DFT results

Mg₉InGa₂ (P4/mmm)
functional: r²SCAN
volume per atom: 21 Å3/atom

zinc blende MgSe, (001) biaxial strain, ε = -1.5%
functional: r2SCAN+D3(BJ)
volume per atom: 26 Å3/atom